Calculations on a substitutional Li impurity at the Ga site in beta-gallia (4i Wyckoff site, 4 O neighbours, mean distance 1.85 Å) with r2SCAN meta-GGA (remark: the spin is unsure; this charge state isn't settled) yield a Li site-projected magnetic moment inside the PAW augmentation sphere, defect charge 0 of -0.01 μ_B.